First-principles data

| Compound | Symmetry | Case | Method | Remark | min. Y–1NN distance [angstrom] | Longest Y–neighbour distance in the first coordination sphere [angstrom] |
|---|---|---|---|---|---|---|
| YPd3N2I2 | Cc | - | DFT-PBE | - | 2.248 | 2.320 |
| Y₃Sc₄N₇ | C2/m | - | DFT-PBE | - | 2.315 | 2.432 |
| LaYAl₂O₆ | R32 | -1% biaxial strain in the (10-10) plane | DFT-PBEsol | doubtful: the cells may differ in a second way, such as a distortion that only some of them made, so their differences needn't come from the stated change | 2.286 | 2.311 |
| thortveitite-type yttrium disilicate | - | - | DFT-PBE | - | 2.256 | 2.331 |
| YScNb₂O₈ | P2 | - | DFT-PBEsol | - | 2.228 | 2.520 |